Calculations on a zero-bias junction of FE Hf<sub>0.5</sub>Zr<sub>0.5</sub>O<sub>2</sub>(001) (Pca2_1) with N-terminated TiN(111) on both sides (8 cation planes thick, ordered alloy, rock-salt TiN strained to fit the film, abrupt single-domain model, polarization counted from cubic fluorite, with 1/2 O added for each outermost cation at its top interface, polarized toward the top interface) with PBEsol with a finer k-mesh on r2SCAN+rVV10 geometries (remark: not checked against measurements; an electrode reconstructed; an electrode reconstructed in the reference capacitor; includes any change in the interface's reconstruction) yield a formation energy of the O-rich interface from the stoichiometric one, referenced to O<sub>2</sub> at 0 K without correction of -1.70 eV per O added. Calculations on a ferroelectric o-phase (Pca21) ZrO<sub>2</sub> (001) layer between two grounded Mo (110) contacts (8 cation planes thick, bcc Mo strained to fit the film, abrupt single-domain model, polarization counted from cubic fluorite, with 1 O added for each outermost cation at its top interface, polarized away from the top interface) with LDA on r2SCAN+rVV10 geometries (remark: not checked against measurements; an energy is sensitive to the k-mesh; includes any change in the interface's reconstruction) yield a formation energy of the O-rich interface from the stoichiometric one, referenced to O<sub>2</sub> at 0 K without correction of -4.21 eV per O added. With RPBE on r2SCAN+rVV10 geometries, we obtain for FE Hf<sub>0.5</sub>Zr<sub>0.5</sub>O<sub>2</sub>(111) (Pca2_1) between (111)-oriented platinum plates with no voltage across them (6 cation planes thick, ordered alloy, fcc Pt strained to fit the film, abrupt single-domain model, polarization counted from cubic fluorite, with 1/2 O added for each outermost cation at its top interface, polarized toward the top interface) (remark: not checked against measurements; an electrode reconstructed; the film became distorted at an interface; an electrode reconstructed in the reference capacitor; includes any change in the interface's reconstruction) a formation energy of the O-rich interface from the stoichiometric one, referenced to O<sub>2</sub> at 0 K without correction of -1.06 eV per O added. Calculations on a shorted capacitor of polar (Pca21) HfO2 (001) between W(110) electrodes (8 cation planes thick, bcc W strained to fit the film, abrupt single-domain model, polarization counted from cubic fluorite, with 1/2 O added for each outermost cation at its top interface, polarized away from the top interface) with LDA on r2SCAN+rVV10 geometries (remark: not checked against measurements; includes any change in the interface's reconstruction) yield a formation energy of the O-rich interface from the stoichiometric one, referenced to O<sub>2</sub> at 0 K without correction of -4.36 eV per O added.